First-principles data

1. free-standing HfO2 slab (parent phase: polar orthorhombic Pca21, orientation: (001), cation layers: 6), bulk P ∥ c, 4 H2O/face taken up in a 26 Å² cell, P+ and P− faces as cut: PBEsol on r2SCAN+rVV10 geometries (remark: not checked against measurements) bulk energy of the parent phase with respect to monoclinic P21/c bulk 60.0 meV per cation